hybrid DFT (HSE06) gives W2Nb2SSe7 (space group P3m1) a calculated VBM–CBM gap of 0.0 eV.